Computed values

## titanium at the Σ9 (114)[1$\bar{1}$0] symmetric tilt grain boundary in fcc copper, Cu-site substitution, d = 3.2 Å from the GB plane, GB area per solute 1.08 nm²
r²SCAN results
remark: this method missed its lab check
impurity segregation energy with respect to the substitutional position in bulk Cu (negative = attractive): 0.02 eV

## wurtzite-phase GaN, (0001) film, biaxial in-plane strain of +3%
r²SCAN results
remark: the same calculation in HSE06 missed its lab check
theoretical band gap: 1.97 eV